First-principles data

At the rev-vdW-DF2 level, an ordered monolayer of the carboxylic acid C9H18O2 (R-COOH → RCOO* + ½ H2, R = octyl) on pristine ZrN(100) (areal density 4.77 nm⁻², 1-molecule supercell) (remark: this kind of calculation missed its lab check) shows a monolayer height, measured from the uncoated surface's highest atom to the molecules' highest atom with H omitted of 11.7 Å.